## LiMn2F6 [P21/c]
DFT-r2SCAN results
formation energy: -3.0 eV/atom

## rhombohedral NaFeS$_2$ [#166]
r2SCAN+rVV10 results
formation energy: -0.8 eV/atom

## Eu2SiS4 [P21]
DFT-PBE results
formation energy: -1.5 eV/atom

## tetragonal LiYPdGe$_2$ [#119]
DFT-r2SCAN results
formation energy: -0.8 eV/atom

## rhombohedral Na$_5$AuSb$_2$ [#166]
DFT-r2SCAN results
formation energy: -0.6 eV/atom

## rhombohedral Na$_6$Pb$_3$P$_4$S$_{16}$ [#160]
DFT-r2SCAN results
formation energy: -0.8 eV/atom

## Sr2Pb3 [P4/mbm]
DFT-r2SCAN results
formation energy: -0.6 eV/atom

## monoclinic C$_2$N$_2$S$_2$ [#5]
r2SCAN+D4 results
formation energy: 0.6 eV/atom